Simulation summary

| compound | symmetry | case | functional | remark | surface energy [J/m²] |
|---|---|---|---|---|---|
| MgLaZn (10-10) surface | P-62m, hexagonal | film thickness 19.1 Å | MACE-MPA-0 (machine-learned potential) | - | 0.9 |
| NbSi | P213 | (001) surface, 7.5 Å film | HSE12s+SOC | doubtful: it includes the strain energy of another functional's geometry | 2.1 |
| tricopper silicide (Cu3Si) | P6_3/mmc, hexagonal | (0001) surface, film thickness 8.1 Å | PBEsol | - | 1.3 |
| InGaAl2O6 (001) surface | C2/c, monoclinic | film thickness 10.4 Å | SevenNet-l3i5+D3(BJ) (machine-learned potential) | - | 1.2 |
| Sr2Pd2Ag (100) surface | P4/mbm, tetragonal | film thickness 7.4 Å | r2SCAN | - | 0.7 |
| YVGe (100) surface | P4/nmm, tetragonal | film thickness 3.9 Å | r2SCAN | - | 1.7 |
| ZrNi4P2 (001) surface | P4_2/mnm, tetragonal | film thickness 3.5 Å | r2SCAN | - | 2.1 |
| SrPdNiGa5 (010) surface | Imm2, orthorhombic | film thickness 17.8 Å | LDA | doubtful: it includes the strain energy of another functional's geometry | 1.3 |
| Na4LiI5 (010) surface | Immm, orthorhombic | film thickness 12.7 Å | PET-MAD-S 1.6 (machine-learned potential) | - | 0.1 |
| La3NTeSe (110) surface | P2_1/m, monoclinic | film thickness 3.8 Å | HSE06 | doubtful: it includes the strain energy of another functional's geometry | 0.6 |
| YNbN2 | Pnma | (010) surface, 8.1 Å film | PBEsol | - | 2.3 |
| TaNb2Si6 | C222 | (001) surface, 6.6 Å film | r2SCAN | - | 2.4 |
| Sn5HgSe6 | C2/m | (010) surface, 18.8 Å film | PET-OMat-S (machine-learned potential) | - | 0.3 |
| SrMgIrO6 (11-20) surface | P312, trigonal | film thickness 5.2 Å | r2SCAN | - | 0.7 |
| InGa3N3As (010) surface | Cm, monoclinic | film thickness 8.7 Å | r2SCAN | - | 0.5 |
| CaMnF6 (010) surface | C2/m, monoclinic | film thickness 11.4 Å | r2SCAN+rVV10 | - | 0.7 |
| Rb3CoH6 (110) surface | Fm-3m, cubic | film thickness 8.9 Å | r2SCAN+rVV10 | - | 0.5 |
| Ga3As2Sb | P31m | (10-10) surface, 18.5 Å film | LDA | doubtful: it includes the strain energy of another functional's geometry | 0.6 |
| Mg2TiAu3 | P4/mmm | (110) surface, 8.9 Å film | HSE06 | doubtful: it includes the strain energy of another functional's geometry | 1.1 |
| SrRh2As2 (001) surface | P2_1/c, monoclinic | film thickness 8.4 Å | PBEsol | - | 0.9 |
| W3Mo2 | Fmmm | (010) surface, 8.9 Å film | optB88-vdW | doubtful: it includes the strain energy of another functional's geometry | 3.2 |
| strontium titanium trioxide (SrTiO3) | R-3, rhombohedral | (10-11) surface, film thickness 8.9 Å | rigid-ion Morse (force field) | - | 1.0 |
| TaNb2Al9 (110) surface | C2/m, monoclinic | film thickness 10.5 Å | PBEsol | - | 2.3 |
| CdHg4S2Se3 (100) surface | I-4m2, tetragonal | film thickness 4.3 Å | PBEsol | - | 0.2 |
| Pd3Au4 (010) surface | Immm, orthorhombic | film thickness 5.9 Å | optB88-vdW | doubtful: it includes the strain energy of another functional's geometry | 1.6 |
| Ti2Nb2C3N (11-20) surface | R-3m, rhombohedral | film thickness 7.7 Å | vdW-DF3-opt2 | doubtful: it includes the strain energy of another functional's geometry | 3.5 |
| HfTiN2 | P63/mmc | (11-20) surface, 4.6 Å film | r2SCAN+SOC | doubtful: it includes the strain energy of another functional's geometry | 2.8 |
| orthorhombic LuFeO3 (001) surface | - | film thickness 10.1 Å | HSE06 | - | 1.3 |
| TiPo (10-10) surface | P6_3/mmc, hexagonal | film thickness 6.4 Å | LDA | - | 0.3 |
| Sc3RhCo2 (101) surface | P4/mmm, tetragonal | film thickness 11.8 Å | vdW-DF | doubtful: it includes the strain energy of another functional's geometry | 2.1 |
| MoNi5 | P-62m | (10-10) surface, 3.8 Å film | EAM (force field) | - | 1.9 |
| AlSnS2 (11-20) surface | R-3m, rhombohedral | film thickness 5.2 Å | MACE-MPA-0 (machine-learned potential) | - | 0.5 |